HSE06 at r²SCAN's lattice run on elemental silicon, N–Sb complex (N_i–Sb_Si), Cs geometry, charge q = +1 finished: mean distance from N to 3 Si neighbours (for the defect's N, 64-site cell, one k-point) = 1.738 Å
LDA run on w-ZnO:Cd with Cd at 25% of cation sites, film orientation (0001), +2% biaxial strain, Zn36Cd12O48 simulation cell, one quasi-random structure (remark: the same calculation in r2SCAN+rVV10 missed its lab check; the gap is narrow, which makes responses unsure) finished: optical permittivity perpendicular to c = 6.43, optical permittivity along c = 6.08
PBEsol ΔSCF on HSE06 geometries run on Al2O3 on the Ga-terminated GaAs(001) surface, Al atom (bonded to 6 O at 1.78 to 2.25 Å; 4.3 Å into the amorphous Al2O3 from the interface) in a stack (remark: atoms' shifts narrowly missed their lab check; one small model of the interface; the frozen core made Al's shifts 12% off in test molecules) finished: core-level Al 2p binding-energy shift (relative to the mean line inside the amorphous Al2O3) = -0.22 eV, initial-state part of the Al 2p shift (relative to the mean line inside the amorphous Al2O3) = -0.16 eV, final-state (screening) part of the Al 2p shift (relative to the mean line inside the amorphous Al2O3) = -0.06 eV
HSE06 run on amorphous indium gallium zinc oxide with an atomic ratio of In:Ga:Zn = 1:1:2, O vacancy (charge +1; the missing O was bonded to 1 In, 1 Ga and 2 Zn; nearest metals In at 1.8 Å, Zn at 2.4 Å, Zn at 2.4 Å, Ga at 2.7 Å and Zn at 3.4 Å) (remark: not checked against measurements; a learned potential made the glass) finished: energy relative to the mean of the two neighbouring charge states (positive if this form is never stable) = 0.92 eV
HSE06-D3(BJ)//r²SCAN+rVV10 run on amorphous Si3N4, surface groups: 4.3 NH2/nm² + 4.3 NH/nm², reaction [C5H7O2]* + MoCl5 → Cl* + [C5H7O2]MoCl4 at a full inhibitor layer of acetylacetone (enol) (bound by Hacac + NH2* → C5H7O2* + NH3; 3.4 per nm²), in-plane cell area 1.16 nm² (remark: not checked against measurements; its edge-sharing tetrahedra may be unusually reactive; one patch of a glass that a learned potential made; the slab has a lower form) finished: reaction energy (from the separated reactants to the adsorbed products) = -0.23 eV, reaction energy (from the separated reactants to the separated products) = -0.60 eV
scalar-relativistic Hartree-Fock run on isolated Mo⁰–W⁰ atom pair, lowest state found, referenced to the free atoms (remark: not checked against measurements) finished: interaction energy (0.35 Å apart) = 10404.8 eV, interaction energy (0.4 Å apart) = 7131.4 eV, interaction energy (0.45 Å apart) = 4988.2 eV, interaction energy (0.5 Å apart) = 3507.4 eV, interaction energy (0.6 Å apart) = 1856.4 eV, interaction energy (0.7 Å apart) = 1060.2 eV
r²SCAN+rVV10 run on hydroxylated β-Ga2O3(010), with 5.8 terminal OH and 5.8 bridging OH per nm², after adsorbing 1.5 HF per nm², 1.37 nm² cell (remark: from a provisional projection) finished: mean ICOHP of the intact back bonds to O before the modification (surface Ga bonded to 1 F of the added atoms) = -4.88 eV, mean ICOHP of the intact back bonds to O after the modification (surface Ga bonded to 1 F of the added atoms) = -4.48 eV
r²SCAN with semicore states run on amorphous In-Zn oxide (In:Zn = 1:5), O atom (bonded to 4 Zn at 1.91 to 2.17 Å), defect-free, quenched sample 2 (remark: such values missed their lab check; a learned potential made the glass) finished: quadrupole coupling C_Q of ¹⁷O = 2.39 MHz
a collision-limit estimate on r²SCAN-D4//PBE0-D3(BJ) with Lindemann falloff run on gas-phase reaction SiBr3Cl → SiBr2Cl + Br (remark: not checked against measurements) finished: log10 of an upper bound on the rate constant in s⁻¹ (300 °C, in 100 Pa of N2) = -16.3
HSE06 run on an O vacancy with added H near the interface of amorphous SiO2 on amorphous InGaZnO4, 0.7 Å into the amorphous InGaZnO4 from interface 2 (remark: one site in one model; a lower structure may be missing; the passivant doesn't stay bonded at the defect; includes a wider rearrangement of the stack; its depth differs with its charge; not checked against measurements) finished: binding energy (positive if bound) relative to interstitial H 4.1 Å into the amorphous SiO2 (Fermi level at the VBM of amorphous InGaZnO4) = 0.69 eV, binding energy (positive if bound) relative to interstitial H 4.1 Å into the amorphous SiO2 (Fermi level at the CBM of amorphous InGaZnO4) = 0.69 eV
r²SCAN ΔSCF on r²SCAN+rVV10 geometries run on (2×2)-O/Ru(0001) (0.25 ML, hcp hollow), F atom (in FN; bonded to N) of reacted NF3 (split into FN (on Ru) and 2 × F (on Ru)), adsorbate coverage of 0.99 per nm² (remark: not checked against measurements; other products may be lower) finished: core-level F 1s binding-energy shift (relative to F bonded to N in gaseous NF3, after adding the adsorbate-free surface's work function) = -5.44 eV, initial-state part of the F 1s shift (relative to F bonded to N in gaseous NF3, after adding the adsorbate-free surface's work function) = -1.14 eV, final-state (screening) part of the F 1s shift (relative to F bonded to N in gaseous NF3, after adding the adsorbate-free surface's work function) = -4.30 eV
rev-vdW-DF2 run on Mo(OH)* decomposition to MoO* + H* over Mo/N-terminated β-Mo2N(001) finished: O-H distance in the transition state (breaking bond) = 1.33 Å, magnitude of the transition state's imaginary frequency (rigid slab) = 1277 cm-1, net Bader charge on the adsorbate in the transition state = -0.11 e, zero-point correction to the forward barrier = -0.09 eV
detailed balance with unit sticking on rev-vdW-DF2 run on CH2NH* on the N-terminated ε-TaN(10-11) surface (remark: this method missed its lab check on binding energies) finished: log10 of the desorption rate constant in s⁻¹ (200 °C) = -16.9, log10 of the desorption rate constant in s⁻¹ (300 °C) = -10.9, log10 of the desorption rate constant in s⁻¹ (400 °C) = -6.6
LDA run on wurtzite GaN co-doped with Zn (16.7% of cation sites) and Ti (16.7% of cation sites), (0001) film, +2% biaxial strain, one Ga32Zn8Ti8N48 SQS, single-domain (remark: not checked against measurements) finished: piezoelectric constant e33 = 1.51 C/m², piezoelectric constant e31 = -0.26 C/m², piezoelectric constant e15 = -0.15 C/m², piezoelectric constant e31,f of a clamped film = -0.85 C/m²
r²SCAN+rVV10 with PBEsol's Born charges and ε∞ run on rutile TiO2, (111) film strained 50% of the way to the lattice of RuO2, space group C2/m, the ideal rutile cell's axes a ≤ b, single domain at 0 K and fixed strain (remark: this method missed its lab check; its symmetry isn't settled; undoped rutile TiO2 comes out much too soft) finished: permittivity between fields of ±1 MV/cm (normal to the film) = 282, polarization induced by 1 MV/cm (normal to the film) = 24.91 μC/cm², energy density stored at 1 MV/cm (normal to the film) = 10.78 J/cm³
r²SCAN run on one hydrogen atom introduced into the amorphous Ta36Si14N50 structure, no ZPVE, mean of per-cell values (remark: not checked against measurements; a cell of the glass isn't fully settled; for H in metallic glasses such barriers are mostly above the measured ones; a learned potential made the glass) finished: activation energy of permeation (per atom, from H2 gas) = 1.21 eV, activation energy of diffusion = 1.76 eV
r²SCAN run on amorphous In-Ga-Zn oxide (In:Ga:Zn = 1:3:2), Ga atom (bonded to 4 O; 2.39 Å from the defect) at interstitial H (charge -1; as H on metal; nearest metals Ga at 1.6 Å, Ga at 2.4 Å, Zn at 2.4 Å, Ga at 2.8 Å and Zn at 2.9 Å) (remark: such values missed their lab check; a learned potential made the glass; usually not the lowest form at this charge; includes a lasting rearrangement of the glass) finished: quadrupole coupling C_Q of ⁷¹Ga = 21.7 MHz, field-gradient asymmetry η = 0.36
PBE0-D3(BJ) run on gas-phase reaction SnH3(OEt) → SnH3(OH) + C2H4 finished: magnitude of the transition state's imaginary frequency = 1596 cm-1, C-H distance in the transition state (breaking bond) = 1.531 Å, O-C distance in the transition state (breaking bond) = 1.719 Å, O-H distance in the transition state (forming bond) = 1.153 Å
r²SCAN+rVV10 run on densified SiO2 glass, one triplet O2 molecule, most stable site in a single supercell, center 2.96 Å from the nearest unperturbed host atom, shortest guest–host distance d(O–O) = 2.88 Å, static (remark: the glass is a bond-switching model; the search can miss sites where the gas takes an electron or reacts) finished: Bader charge of the molecule = -0.03 e, share of the free molecule's spin that stays on it = 0.99, bond length in the molecule = 1.223 Å, largest displacement of an atom of the glass = 0.07 Å, strain energy of the glass = 0.01 eV
r²SCAN+rVV10 run on single Ta atom on suspended single-layer 1T-ZrS2 with one V_S in the top face, as adsorbed, incident from above, supercell with 47 atoms in the sheet finished: highest filled level relative to the vacuum (on the atom's side) = -5.41 eV, lowest empty level relative to the vacuum (on the atom's side) = -4.84 eV
r²SCAN ΔSCF on r²SCAN+rVV10 geometries run on uncovered (110) face of molybdenum, C atom (in CO; bonded to O, and to 3 Mo of the surface) of reacted tricarbonyl(2,3-dimethylbutadiene)ruthenium (split into C8H10O2Ru (on Mo) and CO (on Mo)), adsorbate coverage of 0.89 per nm² (remark: not checked against measurements; other products may be lower) finished: core-level C 1s binding-energy shift (relative to C bonded to O and Ru in gaseous Ru(dmbd)(CO)3, after adding the adsorbate-free surface's work function) = -3.55 eV, initial-state part of the C 1s shift (relative to C bonded to O and Ru in gaseous Ru(dmbd)(CO)3, after adding the adsorbate-free surface's work function) = -0.22 eV, final-state (screening) part of the C 1s shift (relative to C bonded to O and Ru in gaseous Ru(dmbd)(CO)3, after adding the adsorbate-free surface's work function) = -3.33 eV
HSE06 run on monoclinic hafnium(IV) oxide, vacancy–N complex (V_O–N_O), charge 0, spin 1/2, on the O site with 4 Hf at a mean 2.20 Å and the O site with 3 Hf at a mean 2.08 Å, about C1 symmetry, nucleus: Hf with 6 O at 2.06 to 2.25 Å and 1 N at 2.19 Å, 6.16 Å from the atom with the most spin finished: net spin on the atom (in its Voronoi cell) = 0.008 electrons, net s spin on the atom (in its PAW sphere) = 0.001 electrons, net d spin on the atom (in its PAW sphere) = 0.006 electrons
r²SCAN run on an extra In atom in fluorosilicate glass (SiOF) with 7% F, charge +2, mean over cells' lowest sites (remark: this method missed its lab check; the glass is a bond-switching model) finished: distance from In to its nearest atom = 2.25 Å
B3LYP-D4/C-PCM run on the aqueous cleavage of the Si-O bond of Si(OH)2F-OH by F⁻, 3 further explicit waters, etchant at 1 mol/L, associative path (remark: this method missed its lab check) finished: Gibbs energy rise at 25 °C (between the two points that set ωB97M-V's barrier) = 63.4 kJ/mol
harmonic transition-state theory on RPBE//rev-vdW-DF2 run on reaction of adsorbed AlH(CH3)2Cl with adsorbed TiCl3 to give adsorbed Al(CH3)2Cl and adsorbed TiHCl3 on Al-terminated γ-TiAl(110) (remark: a bond is so stretched that an adsorbate may be little more than its pieces; may include the slab's own magnetism; the barrier may be far too high, as the path may not begin at the reactant's lowest pose; the path may not begin at the reactant's pose; no saddle, as the path falls straight to the products) finished: log10 of the forward rate constant in s⁻¹ (200 °C, per site at unit coverages) = 6.4, log10 of the forward rate constant in s⁻¹ (300 °C, per site at unit coverages) = 7.5, log10 of the forward rate constant in s⁻¹ (400 °C, per site at unit coverages) = 8.3
scalar-relativistic r²SCAN run on an isolated pair of neutral Si and Kr atoms, lowest electronic state found, head-on collision, by centre-of-mass energy (remark: not checked against measurements) finished: distance of closest approach (at 1 eV) = 2.164 Å, distance of closest approach (at 3 eV) = 1.909 Å, distance of closest approach (at 10 eV) = 1.610 Å, distance of closest approach (at 30 eV) = 1.332 Å, distance of closest approach (at 100 eV) = 1.015 Å, distance of closest approach (at 300 eV) = 0.736 Å
HSE06 on r²SCAN geometries run on amorphous In-Ga-Zn oxide (In:Ga:Zn = 2:1:1), In atom (with a share of the trapped electrons; neighbours O at 2.17, 2.21, 2.25 and 2.26 Å; nearest metal Ga at 2.75 Å; 1.69 Å from the defect) at an O vacancy (charge 0; the missing O was bonded to 1 In, 1 Ga and 1 Zn; nearest metals Ga at 1.5 Å, In at 1.7 Å, Zn at 2.0 Å, Ga at 3.1 Å and Zn at 3.5 Å) (remark: such values missed their lab check, which had only other elements; a learned potential made the glass) finished: quadrupole coupling C_Q of ¹¹⁵In = 254 MHz, field-gradient asymmetry η = 0.63
harmonic transition-state theory on rev-vdW-DF2 run on the reaction Rh(acac)(CO)2* + H* → Rh(CO)2* + Hacac* on Rh(111), Hacac: acetylacetone (enol), acac: acetylacetonate (remark: this method missed its lab check on barriers; the saddle is only one stage's, and another may be higher; DFT didn't follow the whole path) finished: log10 of the forward rate constant in s⁻¹ (200 °C, per site at unit coverages) = -1.5, log10 of the forward rate constant in s⁻¹ (300 °C, per site at unit coverages) = 1.2, log10 of the forward rate constant in s⁻¹ (400 °C, per site at unit coverages) = 3.0, log10 of the backward rate constant in s⁻¹ (300 °C, per site at unit coverages) = 5.8
r²SCAN-D4/SMD//B3LYP-D4 run on formation of CH3COOH and SiF3(OSnH3) from CH3C(O)OOH and SiF3(SnH3) in aqueous solution, undissociated species, c = 1 mol/L, pure H2O as implicit solvent only (remark: checked against only a few measurements) finished: Gibbs energy of reaction at 25 °C = -464.8 kJ/mol
r²SCAN+rVV10//rev-vdW-DF2 run on CH2CC* fragmentation step giving CH2* + C2* on an Cu(111) slab (remark: not checked against measurements) finished: reaction energy (each species adsorbed separately) = 1.23 eV
LAK on r²SCAN geometries run on amorphous indium gallium zinc oxide with an atomic ratio of In:Ga:Zn = 1:2:1, O atom (bonded to 1 In and 2 Ga; 3.41 Å from the defect) at interstitial H (charge -1; as a hydroxyl; nearest metals Ga at 2.5 Å, Ga at 2.6 Å, Zn at 2.6 Å, In at 2.8 Å and Ga at 2.8 Å) (remark: such values missed their lab check; a learned potential made the glass; it may ionize in a larger cell; metals trap two of the electrons, and in HSE06 such forms are almost never as stable as charge +1) finished: quadrupole coupling C_Q of ¹⁷O = -3.81 MHz
r²SCAN ΔSCF on HSE06 geometries run on SiO2/Si(001) (model 2), O atom (bonded to 2 Si at 1.61 to 1.65 Å with an angle of 149°; 3.4 Å from the defect's centre; 0.6 Å into the amorphous SiO2 from the interface) at a Si dangling bond (backed by three Si, a centre of the Pb family) (charge -1; 0.9 Å into the Si from the interface) in a stack (remark: atoms' shifts narrowly missed their lab check; one small model of the interface) finished: core-level O 1s binding-energy shift (relative to the same atom without the defect) = -0.63 eV